Calculated properties

Q: What does r²SCAN give for NiSn4 (space group Ccce, no. 68)?
A: The nearest neighbours (Ni–Sn) is 2.70 Å.

Task: estimate the r²SCAN result for PdInIrO6 (space group P-31c, no. 163).
Answer: mean Bader charge (Pd) 1.53 e, mean Bader charge (In) 2.03 e, mean Bader charge (Ir) 2.08 e and mean Bader charge (O) -0.94 e